formula & space group & system & method & remark & result & experiment \\
\hline
TaNbCN & P3m1 & +1.5% uniaxial strain along [0001] & PET-MAD-S 1.6 (machine-learned potential) & - & volume per atom 14 A^3/atom & - \\
wurtzite CdSe & - & -3% uniaxial strain along [0001] & LAK & - & calculated electronic band gap 1.3 eV & unstrained CdSe (hexagonal, P63mc): band gap 1.8 eV \\
Ba2CuS3 & P-6 & at 6 GPa & PBE & - & volume per atom 30 A^3/atom & - \\
Mn5Si3 & P63/mcm, hexagonal & +3% biaxial strain in the (0001) plane, other dimensions held & PET-OMat-S (machine-learned potential) & - & E_strained − E_unstrained 16.70 meV/atom; direction-averaged in-plane stress σip (positive for tension) 6.114 GPa & - \\
GePb3C6 & Cm, monoclinic & - & WC & doubtful: it includes the strain energy of another functional's geometry & ΔEf 0.9 eV per atom & - \\
SnGeSi5C5 & Cm, monoclinic & -1% biaxial strain in the (001) plane & PBEsol & - & volume per atom 17 A^3/atom & - \\
WAl & Cmme, orthorhombic & - & r²SCAN & - & electronic DOS in a window of about ±0.2 eV centered on the Fermi energy 0.556 states/eV per atom; mean Fermi speed 4.879 10⁵ m/s & - \\
BaCaTi2O6 & Imm2 & -2% biaxial strain in the (001) plane & PBEsol & - & E_strained − E_unstrained 11.63 meV/atom; direction-averaged in-plane stress σip (positive for tension) -7.532 GPa & - \\
Li2TaNbO6 & R-3 & -4.5% biaxial strain in the (11-20) plane & PET-MAD-S 1.6 (machine-learned potential) & - & E_strained − E_unstrained 47.98 meV/atom; direction-averaged in-plane stress σip (positive for tension) -17.25 GPa & - \\
HfPb5C3Ge3 & P3m1, trigonal & - & PET-OMAD-S (machine-learned potential) & - & volume per atom 22 A^3/atom & - \\
NbMo3Se8 & P-6m2, hexagonal & - & r²SCAN & - & electronic DOS in a window of about ±0.4 eV centered on the Fermi energy 0.205 states/eV per atom & - \\
Ca4BiAs & I4mm, tetragonal & at 0.5 GPa & PBE & doubtful: the gap is so narrow that the bands may be crossed or inverted & calculated lowest direct bandgap 0.190 eV & - \\